Σ3 (111)[1-10] symmetric tilt grain boundary of CsCl-structured NiAl with substitutional Si on Ni sites, 1.76 solute atoms/nm² by r²SCAN (remark: not checked against measurements) -> segregation energy from the same sort of site in bulk NiAl (negative if bound) (most stable site) -1.30 eV